Simulation summary

According to r2SCAN shifted to the HSE06 gap, Ba6Sn2N (space group P2_1/c) has a refractive index at 589 nm in a direction 5° from the a axis of 2.94, a refractive index (589 nm, nearly ⊥ ab plane) of 2.96 and a refractive index along the b axis at 589 nm of 2.81.
According to r2SCAN+rVV10 shifted to the HSE06 gap, niobium tetrafluoride (space group I4/mmm) has a refractive index at 589 nm (E ⊥ c) of 1.79 and an index of refraction for c-polarized light (589 nm) of 1.75.
According to r2SCAN+rVV10 shifted to the HSE06 gap, Ca2PuBr6 (space group R-3) has a refractive index at 589 nm (E ⊥ c) of 1.77 and an index of refraction for c-polarized light (589 nm) of 1.41.
According to r2SCAN+U shifted to the HSE06 gap, Mn4SnO8 (space group C2/m) has a refractive index (589 nm, nearly ⊥ ab plane) of 2.02, a refractive index at 589 nm in a direction 8° from the a axis of 2.11 and a refractive index for 589 nm light polarised at an angle of 4° to the b-axis of 2.35.
According to r2SCAN+U shifted to the HSE06 gap, Li2CoRh2O6 (space group C2/m) has an index of refraction at 589 nm for light polarized perpendicular to the ab-plane of 2.18, a n (E ∥ a, λ = 589 nm) of 2.65 and a refractive index along the b axis at 589 nm of 3.38.
At the r2SCAN+U shifted to the HSE06 gap level, Na3Fe2SnO6 (space group C2) shows a refractive index along the b axis at 589 nm of 1.44, an index of refraction at 589 nm for light polarized perpendicular to the ab-plane of 1.88 and a n (E ∥ a, λ = 589 nm) of 2.01.
At the r2SCAN+rVV10 shifted to the HSE06 gap level, C19H17ClO2 (space group P-1) shows a refractive index for 589 nm light polarised at an angle of 26° to the b-axis of 1.67, a n (λ = 589 nm, E nearly ⊥ bc) of 1.80 and a RI at 589 nm (38° from the c axis) of 1.92.
At the r2SCAN+rVV10 shifted to the HSE06 gap level, RbLiTlCl3 (space group P2_1/m) shows a refractive index at 589 nm in a direction 21° from the a axis of 1.72, a refractive index along the b axis at 589 nm of 1.74 and a RI at 589 nm (26° from the c axis) of 1.76.
At the r2SCAN+rVV10 shifted to the HSE06 gap level, RbSbSiS4 (space group P2_1/m) shows a RI at 589 nm (5° from the c axis) of 2.48, a refractive index along the b axis at 589 nm of 2.61 and a n (λ = 589 nm, E nearly ⊥ bc) of 2.62.
At the r2SCAN shifted to the HSE06 gap level, BaSrPdF6 (space group Aea2) shows a n (E ∥ a, λ = 589 nm) of 1.55, a refractive index along the b axis at 589 nm of 1.55 and an index of refraction for c-polarized light (589 nm) of 1.59.
At the r2SCAN+rVV10 shifted to the HSE06 gap level, C8H4K2O4 (space group P21/c) shows a refractive index along the b axis at 589 nm of 1.57, a RI at 589 nm (38° from the c axis) of 1.81 and a refractive index at 589 nm in a direction 14° from the a axis of 1.89.
At the r2SCAN+rVV10 shifted to the HSE06 gap level, Ag2AlSbTe4 (space group I-4) shows a refractive index at 589 nm (E ⊥ c) of 3.11 and an index of refraction for c-polarized light (589 nm) of 3.89.
At the r2SCAN+rVV10 shifted to the HSE06 gap level, NaLiZn2Cl6 (space group C2/c) shows a refractive index at 589 nm in a direction 23° from the a axis of 1.72, a refractive index along the b axis at 589 nm of 1.73 and a RI at 589 nm (33° from the c axis) of 1.73.
According to r2SCAN shifted to the HSE06 gap, Ca2RhRuO6 (space group P2_1/c) has a RI at 589 nm (5° from the c axis) of 3.17, a refractive index along the b axis at 589 nm of 3.14 and a n (λ = 589 nm, E nearly ⊥ bc) of 3.46.
At the r2SCAN+U shifted to the HSE06 gap level, Li2CeCoF8 (space group Cmmm) shows a n (E ∥ a, λ = 589 nm) of 1.54, a refractive index along the b axis at 589 nm of 1.64 and an index of refraction for c-polarized light (589 nm) of 1.89.
At the r2SCAN shifted to the HSE06 gap level, Rb2ScSi4O10F (space group P2_1/m) shows a refractive index along the b axis at 589 nm of 1.56, a refractive index at 589 nm in a direction 53° from the a axis of 1.58 and a RI at 589 nm (32° from the c axis) of 1.59.
At the r2SCAN shifted to the HSE06 gap level, lead zirconate (space group Cm) shows a refractive index at 589 nm in a direction 42° from the a axis of 2.36, a RI at 589 nm (42° from the c axis) of 2.39 and a refractive index along the b axis at 589 nm of 2.40. When PbZrO3 (Pbam) is measured, the refractive index is 2.16 (at 589 nm, least principal value).
According to r2SCAN+U shifted to the HSE06 gap, LiMoO2 (space group R-3m) has a refractive index at 589 nm (E ⊥ c) of 2.53 and an index of refraction for c-polarized light (589 nm) of 2.17.
According to r2SCAN+rVV10 shifted to the HSE06 gap, Na2HgZnBr6 (space group R32) has a refractive index at 589 nm (E ⊥ c) of 1.98 and an index of refraction for c-polarized light (589 nm) of 1.73.
According to r2SCAN+U shifted to the HSE06 gap, Hg3UTe2Br6 (space group C2/m) has a refractive index (589 nm, nearly ⊥ ab plane) of 2.20, a refractive index along the b axis at 589 nm of 2.46 and a refractive index at 589 nm in a direction 3° from the a axis of 2.74.
At the r2SCAN shifted to the HSE06 gap level, UNF (space group P4/nmm) shows a refractive index at 589 nm (E ⊥ c) of 3.01 and an index of refraction for c-polarized light (589 nm) of 2.69.
According to r2SCAN shifted to the HSE06 gap, K3Na2TiF9 (space group P-3m1) has a refractive index at 589 nm (E ⊥ c) of 1.45 and an index of refraction for c-polarized light (589 nm) of 1.46.
According to r2SCAN+rVV10 shifted to the HSE06 gap, C13H16N4OS (space group P-1) has a refractive index at 589 nm in a direction 29° from the a axis of 1.69, a refractive index for 589 nm light polarised at an angle of 23° to the b-axis of 1.83 and a RI at 589 nm (14° from the c axis) of 2.01.
According to r2SCAN+U+rVV10 shifted to the HSE06 gap, LiBiMnCl6 (space group P-31c) has a refractive index at 589 nm (E ⊥ c) of 2.04 and an index of refraction for c-polarized light (589 nm) of 1.98.
According to r2SCAN+rVV10 shifted to the HSE06 gap, InGeTe3 (space group P-31m) has a refractive index at 589 nm (E ⊥ c) of 4.65 and an index of refraction for c-polarized light (589 nm) of 3.48.
According to r2SCAN shifted to the HSE06 gap, Tl2SnO3 (space group Pnma) has a n (E ∥ a, λ = 589 nm) of 2.63, a refractive index along the b axis at 589 nm of 3.56 and an index of refraction for c-polarized light (589 nm) of 2.74.
According to r2SCAN+rVV10 shifted to the HSE06 gap, Ba4AsPO (space group Cmcm) has a n (E ∥ a, λ = 589 nm) of 3.08, a refractive index along the b axis at 589 nm of 3.21 and an index of refraction for c-polarized light (589 nm) of 3.07.
According to r2SCAN shifted to the HSE06 gap, Na2Li8U11W2O44 (space group P-1) has a refractive index at 589 nm in a direction 28° from the a axis of 2.08, a refractive index for 589 nm light polarised at an angle of 58° to the b-axis of 2.12 and a refractive index for 589 nm light polarised at an angle of 32° to the b-axis of 2.13.
At the r2SCAN+rVV10 shifted to the HSE06 gap level, KAgZnSe2 (space group Cmme) shows a n (E ∥ a, λ = 589 nm) of 2.53, a refractive index along the b axis at 589 nm of 2.43 and an index of refraction for c-polarized light (589 nm) of 2.53.
According to r2SCAN shifted to the HSE06 gap, NaW2O5(AsO4) (space group P212121) has a n (E ∥ a, λ = 589 nm) of 2.11, a refractive index along the b axis at 589 nm of 2.10 and an index of refraction for c-polarized light (589 nm) of 2.02.
At the r2SCAN shifted to the HSE06 gap level, BiTiTeO6 (space group P-31c) shows a refractive index at 589 nm (E ⊥ c) of 1.60 and an index of refraction for c-polarized light (589 nm) of 2.35.
At the r2SCAN+rVV10 shifted to the HSE06 gap level, silver(II) nitrate (space group P2_1/c) shows a refractive index at 589 nm in a direction 30° from the a axis of 2.16, a refractive index along the b axis at 589 nm of 2.38 and a RI at 589 nm (11° from the c axis) of 2.62.